r2SCAN+rVV10 predicts that a surface Ta atom (bonded to 2 H and 10 Ta, and to S of the adsorbate; 0.1 Å above the adsorbate-free surface's top heavy atom) beside reacted H2S (split into S (on Ta) and 2 × H (on Ta)) on clean Ta(110) surface (surface coverage 0.81 nm⁻²) (remark: other products may be lower) has a Ta–H bond length of 2.04 angstrom, a lower end of the Ta–Ta bond-length range of 2.87 angstrom, a longest Ta–Ta bond length of 3.37 angstrom and a distance from surface Ta to the bonded S atom of the adsorbate of 2.77 angstrom.

r2SCAN+rVV10 gives a surface Ta atom (bonded to H and 3 N, and to O of the adsorbate; level with the adsorbate-free surface's top heavy atom) beside reacted acetic acid (split into C2H3O (on Ta), O (on Ta) and H (on Ta)) on bare θ-TaN(0001), ending in Ta (coverage 1.12 per nm²) (remark: the surface is metastable, as it has a lower form; other products may be lower) a Ta–H bond length of 2.09 angstrom, a Ta-N bond length (min) of 2.23 angstrom, a largest bond length d(Ta–N) of 2.26 angstrom and a distance from surface Ta to the bonded O atom of the adsorbate of 2.05 angstrom.